Simulation summary

1. vacancy-ordered double perovskite rubidium hexachlorotitanate: PET-OMat-S (machine-learned potential) (remark: without LO-TO splitting) top optical phonon 314 cm⁻¹